Calculated properties

When phosphorus at an interstitial site (P_i) in Ge64Pd (R-3m, No. 166) is calculated with r2SCAN (remark: with the framework broken), the binding energy for single-P insertion is -2.54 eV.

We ran r2SCAN on Ge2Ni2Tm (I4/mmm, No. 139) and found that its average volume per atom is 15.5 Å³ per atom.

We ran r2SCAN on a (101) slab of Ca16FeO32Si7 (P1, No. 1) and found that its γ_surf is 1.02 J/m^2.

When MnO4SiZn (R-3, No. 148) is calculated with r2SCAN+U, the K0 is 113 GPa.